[HSE06] rutile SnO2, Re on Sn's site, charge +2, spin 1/2, about D2h symmetry, nucleus: Sn with 6 O at 2.04 to 2.17 Å, 3.76 Å from the atom with the most spin, mean of 4 alike (remark: the isotropic part lacks core polarization): smallest-magnitude ¹¹⁹Sn A-tensor principal component = -81.9 MHz, principal ¹¹⁹Sn hyperfine coupling constant of intermediate magnitude = -82.8 MHz, largest-magnitude principal value of the ¹¹⁹Sn hyperfine tensor = -97.6 MHz